Computed values

Task: estimate the PBEsol result for diffusion of the pair of substitutional Sn and a vacancy on Ni sites along the (011) twin boundary in MnP-type NiSi (remark: not checked against measurements; the defect's lowest form includes an antisite, and might come apart).
Answer: segregation energy from the same defect in bulk NiSi (negative if bound) -0.71 eV